NbSi5C4Ge2 [P3m1, #156] was studied in r2SCAN, where its density equals 4.311 g/cm³, its mean distance to the nearest neighbour equals 1.977 Å, its lattice constant a equals 3.261 Å, its lattice constant c equals 17.84 Å and its mean distance from the Nb site to its 3 nearest neighbours equals 2.094 Å.